First-principles data

Task: estimate the r2SCAN+rVV10//rev-vdW-DF2 result for Al(N(CH3)2)2(iPr-amd) adsorbed on Al/Cu-terminated η2-CuAl(001) (axes b < c < a) (iPr-amd: N,N'-diisopropylacetamidinate) (remark: the same calculation in rev-vdW-DF2 missed its lab check).
Answer: binding energy to the surface (negative if bound) -2.85 eV and formation energy taking Al(s), CH₄(g), NH₃(g) and H₂(g) as the reference states 7.29 eV

Q: What does r2SCAN+rVV10//rev-vdW-DF2 give for I adsorbed on the Ir(111) surface with 1.9 preadsorbed EtCp ligands per nm² (slab cell with a surface area of 1.61 nm²) (remark: the same calculation in rev-vdW-DF2 missed its lab check on clean surfaces)?
A: The binding energy to the surface (negative if bound) is -3.08 eV.

Task: estimate the RPBE-D3//r2SCAN+rVV10 result for EtSH adsorbed on α-cristobalite SiO2(101) with 4.9 OCH3 per nm² (molecular adsorption, coverage 0.61 nm⁻²) (remark: not checked against measurements; distant slab atoms move, so it may depend on the cell's size; at best metastable, as a reacted form is lower in r2SCAN+rVV10).
Answer: ΔE_ads (negative means binding) -0.40 eV

Q: What does RPBE//rev-vdW-DF2 give for Ru(CH3)Cp(CO)2 adsorbed on Ru(0001) precovered with 7.5 CO per nm² (1.59 nm² cell) (remark: the same calculation in rev-vdW-DF2 missed its lab check on clean surfaces)?
A: The binding energy to the surface (negative if bound) is 1.40 eV.

Task: estimate the r2SCAN+rVV10 result for H₂O₂ on the bare palladium (111) surface (molecular adsorption, coverage 0.95 nm⁻²) (remark: this method missed its lab check; at best metastable, as a reacted form is lower in r2SCAN+rVV10).
Answer: ΔE_ads (negative means binding) -0.64 eV

Task: estimate the HSE06-D3//r2SCAN+rVV10 result for SiHMe3 adsorbed on fluorinated rutile TiO2(110), with 5.2 terminal F and 5.2 bridging F per nm² (molecular adsorption, coverage 0.87 nm⁻²) (remark: not checked against measurements; depends on the slab's thickness; the surface is metastable, as it has a lower form; at best metastable, as a reacted form is lower in r2SCAN+rVV10).
Answer: ΔE_ads (negative means binding) -0.44 eV

Q: What does optB88-vdW//rev-vdW-DF2 give for Al(CH3)3 adsorbed on Al/Sc-terminated Al3Sc(111) precovered with 4.3 N(CH3)2 per nm² (1.16 nm² cell) (remark: the same calculation in rev-vdW-DF2 missed its lab check on clean surfaces; the surface itself rearranges)?
A: The binding energy to the surface (negative if bound) is -1.06 eV.

Task: estimate the rev-vdW-DF2 result for AlCl₃ adsorbed on Al-terminated Al₃Ti(110) precovered with 17.9 Ti per nm² (slab cell with a surface area of 1.4 nm²) (remark: this method missed its lab check on clean surfaces; the surface itself rearranges; the program warned about an electronic state; an adsorbed state may be short-lived; it may split as it lands).
Answer: binding energy to the surface (negative if bound) -3.38 eV and adsorption energy difference from the bare surface (positive if weaker) -1.32 eV